Computed values

According to ωB97M-V//ωB97X-D3(BJ), the gas-phase dissociation C2HF5 → CF3CHF + F (parent molecule: pentafluoroethane) (remark: not checked against measurements) has a D_0 of 5.04 eV.
According to DD-r2SCAN, F on O's site next to a vacancy of O in HfO2 in Pca21 (in its lowest form at each charge) (remark: not checked against measurements) has a relaxation volume ΔV_rel of the +1 charge state, Fermi energy at the valence band edge of -1.6 Å3, a relaxation volume in charge state +1 with the Fermi level at the conduction band minimum of 0.2 Å3, a ∂E^f/∂ε_biax, (001) plane, tensile ε > 0, q = +1, E_F = VBM of 12 meV/% and a first derivative of the defect formation energy with respect to tensile strain, [100] uniaxial stress, q = +1, Fermi level pinned at the top of the valence band of -13 meV/%.
At the r2SCAN+rVV10 on rev-vdW-DF2 geometries level, an ordered monolayer of the sulfonic acid C8H18O3S (R-SO3H → RSO3* + ½ H2, R = octyl) on bare W(110) (4.04 molecules per nm², 2 per cell) (remark: not checked against measurements) shows an average reaction energy per adsorbate (uncoated surface and gas as reference, negative = favourable) of -3.26 eV and a work function of the bare surface of 5.02 eV.
At the HSE06+D3(BJ)//r2SCAN+rVV10 level, a cluster of 2 W atoms on adsorbate-free Si(100) in the p(2×2) buckled-dimer reconstruction (non-reacted adsorption configuration) (remark: the same calculation in r2SCAN+rVV10 missed its lab check; may include a change of the surface itself; an atom lies within the surface; rests on an intact structure that is metastable against reacting with the surface; the program warned about an electronic state) shows an energy of the heaped or upright form less the flat-lying form of 1.40 eV.